Computed values

[PBE+D3(BJ)] ordered Al₀.₅InGa₀.₅O₃ (R3) (remark: doubtful: it includes the strain energy of another functional's geometry): enthalpy of mixing ΔH_mix from the R3 end members AlGa₃O₆ and AlIn₃O₆ = 7.736 meV atom⁻¹